Simulation summary

| Crystal | Space group | Case | Theory | Remark | Result |
|---|---|---|---|---|---|
| Ti4Fe4CoIr3In4 | P-43m | - | DFT (r2SCAN) | doubtful | net spin moment 0.47 μ_B/atom |
| Nb1 W1(010) slab | Cmmm, no. 65 | 4.5-Å-thick slab | WC | doubtful: it includes the strain energy of another functional's geometry | surface energy σ 2.89 J/m² |
| C1 Ge3 Si4 | Pmm2, no. 25 | neutral point defect Si_Ge (site 2 of 2), 32-atom supercell | HISS | - | calculated widest gap in the density of states around EF 0.238 eV; calculated highest occupied to lowest unoccupied eigenvalue gap 0.238 eV |
| HfZr2TiSi8 | Amm2 | Nb substituting for Zr, 1 in 8 | TM | doubtful: it includes the strain energy of another functional's geometry | substitution energy E_sub 0.78 eV |
| O1 Sc2 Zr1 | Cmmm, no. 65 | - | DFT-LDA | - | DOS near EF (about ±0.4 eV) 0.930 states/eV per atom |
| As3 Ga5 In3 P5 | Pmm2, no. 25 | neutral point defect v_As (next to 2 Ga and 2 In), vs. pure elements, 32 atoms/cell | DFT (r2SCAN) | - | E_f 2.54 eV |
| Mg2SeTe | I-42d | (110) surface, 4.4 Å film | r²SCAN+D4 | - | conduction band minimum below the vacuum level 2.87 eV |
| I4 In2 Sr1 | C2/m, no. 12 | point defect Se_I (3-fold site), 1/20 substitution | DFT-LDA | doubtful | total magnetic moment per cell 0.038 μB; maximum spin magnetic moment on a single atom 0.004 μB |
| Al2 B3 Ga3 P8 | P222, no. 16 | - | DFT (r2SCAN) | - | effective mass of electrons 0.38 m0 |
| Hg1 Mg3 Se4 | P-43m, no. 215 | point defect Sb_Se, 1/16 substitution | MACE-MPA-0 (machine-learned potential) | - | substitution energy E_sub 2.30 eV |
| Ta3AlC2 | P63/mmc | Sc substituting for Ta (3-fold site), 1 in 24 | r²SCAN+SOC | doubtful: it includes the strain energy of another functional's geometry | substitution energy E_sub -0.22 eV |
| Cu2 Ga1 Mn1(110) slab | Fm-3m, no. 225 | 4.1-Å-thick slab | BEEF-vdW | - | net spin moment 1.05 μ_B/atom |
| Cl1 La1 Se1(100) slab | Pnma, no. 62 | 18.8-Å-thick slab | DFT (r2SCAN) | - | surface energy σ 0.72 J/m² |
| As6 Ga5 Ge1 In2 P2 | Amm2, no. 38 | far configuration | hybrid DFT (HSE06) | doubtful: it includes the strain energy of another functional's geometry | energy change ΔE on forming the pair from isolated defects -0.178 eV |
| Ti2Ag | I4/mmm | (101) surface, 8.4 Å film | DFT (r2SCAN) | - | surface energy σ 2.04 J/m² |
| La3 Rh8 Sr1 | R3m, no. 160 | neutral point defect v_La (next to 1 La, 12 Rh and 3 Sr), 36-atom supercell | BEEF-vdW | - | DOS near EF (about ±0.4 eV) 0.913 states/eV per atom |
| Pt3 Rh1 Sb8(0001) slab | R-3, no. 148 | 7.4-Å-thick slab | SOGGA | - | DOS near EF (about ±0.2 eV) 0.616 states/eV per atom |
| cadmium iodide | - | neutral point defect v_Cd in a sheet, 36-atom supercell | r²SCAN+D4 | - | calculated widest gap in the density of states around EF 2.833 eV; calculated highest occupied to lowest unoccupied eigenvalue gap 0.031 eV |
| Pt2BiSb | P-6m2 | neutral O interstitial, 32-atom cell, from the pure elements | MS-PBEl | doubtful: it includes the strain energy of another functional's geometry | E_f 0.27 eV |
| Al6 Ba1 Rh1 | P4/mmm, no. 123 | neutral point defect Rh_i, 32-atom supercell | DFT (PBEsol) | - | DOS near EF (about ±0.4 eV) 0.394 states/eV per atom |
| Au1 Pd2 Pt1 | C2/m, no. 12 | point defect In_Au, 1/9 substitution | DFT (PBEsol) | - | substitution energy E_sub -1.33 eV |
| Al1 Li1 P2 S6 | C2/c, no. 15 | freestanding sheet, number of layers: 2 | HSEsol | - | calculated minimum vertical band gap 3.961 eV |
| Bi1 Br6 Cs1 Ge1(11-20) slab | P312, no. 149 | 10.9-Å-thick slab | DFT (PBEsol) | - | conduction band minimum below the vacuum level 3.61 eV |
| Mg2 Pt3 Zr1 | P-3m1, no. 164 | - | vdW-DF-C09 | - | DOS near EF (about ±0.4 eV) 0.490 states/eV per atom |